Crystal & Symmetry & Case & Method & Remark & Result \\
\hline
In3GaNAs3 & Cm & - & DFT-r2SCAN & - & lattice constant a 13.40 Å; lattice constant b 4.046 Å; lattice constant c 7.013 Å; density 5.789 g/cm³; mean distance to the nearest neighbour 2.326 Å; β of the conventional cell 99.82 ° \\
Nb2W4C3N3 & P3m1 & - & WC & doubtful: it includes the strain energy of another functional's geometry & formation energy -0.61 eV/atom \\
ZrPt2S2Se4 & Cm & ultrathin sheet, 1 layer & PET-MAD-S 1.6+D3(BJ) (machine-learned potential) & - & formation energy -0.76 eV/atom \\
RaAg2SnSe4 & I222 & - & DFT-r2SCAN & - & calculated widest gap near the Fermi level 0.641 eV; calculated gap between filled and empty levels 0.641 eV \\
Zr4GeC2S & P-6m2 & (11-20) surface, 6.7 Å film & r2SCAN+D3(BJ) & - & density of states within about 0.2 eV of the Fermi level 0.560 states/eV per atom \\
SrLaAgSTe2 & Cmcm & - & r2SCAN+D3(BJ)-ATM & - & volume 29.3 Å³/atom \\
La2PdCuGe2 & P-6m2 & neutral Pd interstitial, 24-atom cell & r2SCAN+SOC & - & density of states within about 0.4 eV of the Fermi level 0.500 states/eV per atom \\
Nb3S5 & P1 & Ti_Nb defect (site 3 of 6), 1 in 12 & DFT-r2SCAN & - & calculated gap between filled and empty levels 0.000 eV \\